Crystal; Case; Theory; Remark; net Mo deposition per ALD cycle at 200 °C [atoms/nm²]
Mo thermal ALD on Mo(321) with MoO2Br2 as the precursor and HCOOH as the co-reactant; doses: 10 Pa for 2 s then 100 Pa for 10 s, with 5 s purges; a mean-field microkinetic model on optB88-vdW//rev-vdW-DF2 (worse than guessing on published processes); "this model missed its lab check; every site acts as a step edge in the model; saturation is unsure, as dense layers rebuild the surface; no growth of Mo, with solid MoO2 favoured; that may be false, as this functional puts deposition too far uphill; not yet steady"; 0.0067